DFT results

NbO2(ClO2) in P21/m was studied in r²SCAN+rVV10, where its magnetic moment equals 0.00 Bohr magnetons per atom.

AuTeBr7 in Cm was studied in r²SCAN+D4, where its magnetic moment equals 0.00 Bohr magnetons per atom.

Zn2(NH2)F3 in Cm was studied in HSE06, where its magnetic moment equals 0.00 Bohr magnetons per atom.

Within r2SCAN, Na2Au8InAl7 in C2 is found to have a magnetic moment of 0.00 Bohr magnetons per atom.

Os₅Ir₄C in P6̄m2 was studied in r2SCAN, where its magnetic moment equals 0.00 Bohr magnetons per atom.

CaThBe₂Si₂ in P3̄m1 was studied in r2SCAN, where its magnetic moment equals 0.00 Bohr magnetons per atom.

Within r2SCAN, Tl₂Si₂O₇ in C2/m is found to have a magnetic moment of 0.00 Bohr magnetons per atom.

MoAs2Te2 in P3m1 was studied in HSE06, where its magnetic moment equals 0.00 Bohr magnetons per atom.

RbHgGeF₆ in I4/mmm was studied in HSE06, where its magnetic moment equals 0.00 Bohr magnetons per atom.

Within r2SCAN, NaSi₂N₃ in Cmc2₁ is found to have a magnetic moment of 0.00 Bohr magnetons per atom.

Within r2SCAN, SrPtGe in Pnma is found to have a magnetic moment of 0.00 Bohr magnetons per atom.

Within r²SCAN+rVV10, ScNbCo₂Bi₂ in I4̄2d is found to have a magnetic moment of 0.00 Bohr magnetons per atom.

Within r²SCAN+rVV10, BaCdAsI in P-3m1 is found to have a magnetic moment of 0.00 Bohr magnetons per atom.

Ca₂SbN₃ in C2/m was studied in r2SCAN, where its magnetic moment equals 0.00 Bohr magnetons per atom.

Within PBEsol, ZrNi₂Si₂ in I4/mmm is found to have a magnetic moment of 0.00 Bohr magnetons per atom.

TaC in R-3m was studied in r2SCAN, where its magnetic moment equals 0.00 Bohr magnetons per atom.

SrZnSnSe₄ in I222 was studied in r2SCAN, where its magnetic moment equals 0.00 Bohr magnetons per atom.

La₄Zn₃Sb₈ in P4̄m2 was studied in r²SCAN+rVV10, where its magnetic moment equals 0.00 Bohr magnetons per atom.

Within r2SCAN, AcGaTeO₆ in P312 is found to have a magnetic moment of 0.00 Bohr magnetons per atom.

Within r2SCAN, AgTiO(AsO₄) in Pna2₁ is found to have a magnetic moment of 0.00 Bohr magnetons per atom.

Within r2SCAN, NaTlCl4 in P4/nbm is found to have a magnetic moment of 0.00 Bohr magnetons per atom.

BaLa₂PtO₅ in P4/mbm was studied in r2SCAN, where its magnetic moment equals 0.00 Bohr magnetons per atom.

Li₇Ge₂ in P3̄m1 was studied in r2SCAN, where its magnetic moment equals 0.00 Bohr magnetons per atom.

Within r²SCAN+rVV10, CaH in P4/nmm is found to have a magnetic moment of 0.00 Bohr magnetons per atom.

Within r2SCAN, AgO2 in Cccm is found to have a magnetic moment of 0.00 Bohr magnetons per atom.

Within r2SCAN, Hf₆Zr₂N in P3̄m1 is found to have a magnetic moment of 0.00 Bohr magnetons per atom.

Within r2SCAN, WO3 in P63cm is found to have a magnetic moment of 0.00 Bohr magnetons per atom.

Na2SrHgSb2 in P3m1 was studied in r²SCAN+rVV10, where its magnetic moment equals 0.00 Bohr magnetons per atom.

Within r²SCAN+rVV10, LuInO3 in R-3 is found to have a magnetic moment of 0.00 Bohr magnetons per atom.

NbOCl₃ in P4̄2₁m was studied in r²SCAN+D4, where its magnetic moment equals 0.00 Bohr magnetons per atom.

Within r2SCAN, Sc₂TlC in P3̄m1 is found to have a magnetic moment of 0.00 Bohr magnetons per atom.

Within r²SCAN+rVV10, LiScNi₂Sb₂ in P4̄m2 is found to have a magnetic moment of 0.00 Bohr magnetons per atom.